Task: estimate the r2SCAN+rVV10 result for the etch step (*O)SiF3 + H2O(g) → *OH + SiF3(OH)(g) (H2O breaking the last Si-O back bond; once the site has reacted with 2 HF) on α-cristobalite SiO2(101) with 4.9 NH2 per nm² (1.63 nm² cell) (remark: the surface is metastable, as it has a lower form).
Answer: Si-O distance at the transition state (a bond that the reaction forms) 1.71 Å, O-H distance at the transition state (a bond that the reaction forms) 1.25 Å, scissile O–H bond length in the transition structure 1.19 Å, scissile Si–O bond length in the transition structure 1.91 Å and lower limit of the transition-state imaginary vibrational frequency 1074 cm-1